Simulation summary

ωB97M-V//ωB97X-D3(BJ) run on gaseous Co(Me-amd)(HCOO), Me-amd: N,N'-dimethylacetamidinate finished: energy of the doublet relative to the quartet = 40.6 kJ/mol